Computed values

crystal, space group, functional, computed smallest direct gap [eV]
Ga₂PbBr₆, R3, DFT (LDA), 2.230